{"compound": "the gas-phase dissociative ionization e⁻ + TeMe(SMe) → Te(SMe)⁺ + CH3 + 2 e⁻", "method": "ωB97M-V//ωB97X-D3(BJ)", "remark": "not checked against measurements; a ground state's spin is unsure", "Eth (thermochemical, 0 K) [eV]": 10.36}
{"compound": "diamond cubic silicon", "system": "point defect S(Si), charge +1, spin 1/2, about C3v symmetry, nucleus: Si with 4 Si at 2.35 to 2.37 Å, 3.77 Å from the atom with the most spin, mean of 6 alike", "method": "DD-PBE0 on HSE06 geometries", "local spin population from Voronoi analysis [electrons]": 0.010}
{"compound": "NH2/NH3-terminated GaN(0001) (3:1, one ligand on every top Ga) after NH2-to-F exchange at 2.9 sites/nm²", "system": "lateral cell area of 1.05 nm²", "method": "RPBE//r²SCAN+rVV10", "remark": "the polar slab has an unscreened field", "vacuum level shift relative to the unmodified surface, referenced to the electrostatic potential deep in the slab [eV]": 0.45}
{"compound": "gas-phase ion-pair formation e⁻ + 4-FC6H4NH2 → C6H5FN⁺ (SMILES [NH]c1ccc(F)cc1) + H⁻ + e⁻", "system": "parent molecule: 4-fluoroaniline", "method": "PBE0-D3(BJ)//ωB97X-D3(BJ)", "remark": "not checked against measurements", "Eth (thermochemical, 0 K) [eV]": 11.11}
{"compound": "amorphous SiO2 with 4.1 OH per nm²", "system": "etch step (*O)SiF3 + HCl(g) → *OH + SiClF3(g) (HCl breaking the last Si-O back bond; once the site has reacted with 2 HF), at a site where one Si atom starts bonded to F at 1.56, F at 1.57, F at 1.57, O at 1.60 Å, 1.45 nm² cell", "method": "transition-state theory on rev-vdW-DF2//r²SCAN+rVV10", "remark": "r2SCAN+rVV10 missed its lab check on barriers; one patch of a glass that a learned potential made; one site of one small amorphous model; the surface is metastable, as it has a lower form", "log10(rate/s⁻¹) per free site, from the gas at 1 Torr and 25 °C": -14.2, "log10(rate/s⁻¹) per free site, from the gas at 1 Torr and 250 °C": -7.2, "log10(rate/s⁻¹) per free site, from the gas at 1 Torr and 600 °C": -3.5, "log10 of the rate constant (s⁻¹) from the adsorbed state at 25 °C": -10.0, "log10 of the rate constant (s⁻¹) from the adsorbed state at 250 °C": -0.7, "log10 of the rate constant (s⁻¹) from the adsorbed state at 600 °C": 4.1}
{"compound": "IGZO", "space_group": "P2/m, #10", "system": "Li(Zn)–Ga(Zn) complex, host with row-type Ga–Zn order, defect in charge state q = 0", "method": "r2SCAN", "remark": "such values missed their lab check", "initial-state O 1s core-level binding energy shift relative to the pristine crystal for an atom 4.2 Å from the defect center [eV]": 0.18}
{"compound": "surface reaction CH2CH_ads → C2H2_ads + H_ads on tetragonal MoSi2(110) terminated by both Mo and Si atoms", "method": "r²SCAN+rVV10//rev-vdW-DF2", "remark": "the same calculation in rev-vdW-DF2 missed its lab check", "Ea from the adsorbed reactant [eV]": 0.23}
{"compound": "hydroxylated monoclinic ZrO2(-111), with 4.5 bridging OH per nm²", "system": "band of the bend of OH bonded to Hf and Zr (the highest in wavenumber of 3 such; one mode per cell) at the reacting site after the step O-H* + HfCl4 → O-HfCl3* + HCl, 1.3 nm² cell", "method": "r²SCAN+rVV10", "remark": "such values missed their lab check in r2SCAN+rVV10; the product may have lower forms", "harmonic frequency [cm-1]": 769}
{"compound": "the reaction Al(CH3CH(CH2)CH3)3F* → Al(CH3CH(CH2)CH3)3* + F* on Al/Rh-terminated RhAl(110)", "method": "harmonic transition-state theory on rev-vdW-DF2", "remark": "this method missed its lab check on barriers", "log10 of the rate constant of the forward reaction in s⁻¹ at 200 °C": 1.1, "log10 of the rate constant of the forward reaction in s⁻¹ at 300 °C": 3.1, "log10 of the rate constant of the forward reaction in s⁻¹ at 400 °C": 4.5, "common logarithm of the rate constant of the back reaction in s⁻¹ per site, at 300 °C and unit coverages": 6.9}
{"compound": "gas-phase oxidative addition of NH3 to RhH(CO)3 to form RhH2(NH2)(CO)3", "method": "r²SCAN-D4//ωB97X-D3(BJ)", "remark": "the same calculation in ωB97M-V missed its lab check on activation energies", "298 K activation enthalpy for the singlet channel measured from the separated-reactant asymptote [kJ/mol]": 130.1}
{"compound": "silicon nitride", "space_group": "P6_3/m, #176", "system": "isostructural with β-Si3N4, [0001] tensile strain under uniaxial stress conditions", "method": "r2SCAN", "remark": "this method missed its lab check", "ideal tensile strength (ITS, first local maximum in true stress) [GPa]": 58.8, "theoretical strength as a fraction of the modulus of elasticity E": 0.110}
{"compound": "reaction Al(CH3CH(CH2)CH3)2(dmap)* → Al(CH3CH(CH2)CH3)2* + dmap* on Al-terminated θ-CuAl2(001)", "system": "dmap: 1-dimethylamino-2-propoxide", "method": "r²SCAN+rVV10//rev-vdW-DF2", "remark": "this method puts whole depositions too far uphill", "ΔEr (each adsorbed species calculated separately) [eV]": -0.11}
{"compound": "ruthenium (0001) bearing a complete H adlayer in the fcc positions", "system": "N atom (in C8H25N4Ti, which has no bond to the surface; bonded to 2 C and Ti; one of 3 alike) of reacted Ti(NMe2)4 (turned into C8H25N4Ti (with H from the slab, with no bond to the surface)), surface concentration Γ = 0.99 nm⁻²", "method": "PBEsol ΔSCF on r²SCAN+rVV10 geometries", "remark": "its lab check passed, but had no case like this; other products may be lower; the hole is probably overscreened in this small cell; a charge-transfer final state, so the main line may lie higher", "BE(N 1s) relative to the Fermi edge with single-line experimental calibration [eV]": 399.15}
{"compound": "Σ3 (111)[1-10] symmetric tilt grain boundary (coherent twin) in fcc Ir", "method": "r2SCAN", "min. Ir-Ir interatomic distance, d_min [angstrom]": 2.71}
{"compound": "Sc-for-Al and O-for-N co-substitution pair at the (21-30) 180° domain wall of wurtzite-structure AlN", "system": "IDB* structure, kink-kink separation 2.5 cells, kink-mediated wall motion using the existing kinks, charge q = +1, defect at (0.333, 0.667, 0) + (-0.333, 0.333, 0) in nonpolar-parent fractional coordinates, areal density 1/(82 Å²) on the wall", "method": "PBEsol on r²SCAN+rVV10 geometries", "remark": "not checked against measurements; uncorrected for its images' field, which can attract the wall", "defect-to-DW binding energy (positive means attraction) [eV]": 0.195, "absolute domain-to-domain energy difference of the defect [eV]": 0.000}
{"compound": "rutile TiO2 with 2 Sc for Ti and 1 O vacancy in 8 formula units", "system": "lowest arrangement found, (110) film clamped to the lattice of SnO2, space group Cm, the ideal rutile cell's axes a ≤ b, single domain at 0 K and fixed strain", "method": "r²SCAN+rVV10 with PBEsol's Born charges and ε∞", "remark": "this method missed its lab check; for one orientation of the dopants; the cell is polar, so this may be a frozen ferroelectric's response; undoped rutile TiO2 comes out much too soft", "orientationally averaged static dielectric constant": 59.7, "total (electronic + ionic) out-of-plane dielectric constant": 28.7, "static dielectric constant along a": 52.9, "total (electronic + ionic) dielectric constant along b": 55.4, "static relative permittivity along the c axis": 70.8}